| Crystal | Symmetry | Method | Remark | Enthalpy of mixing ΔH_mix from the Fm-3m end members Ba6HfO8 and Ca6HfO8 [meV per atom] |
|---|---|---|---|---|
| tetragonal Ba2Ca4HfO8 | #139 | DFT (PBEsol) | doubtful: the cell and its end members may not have kept one structure | 137.0 |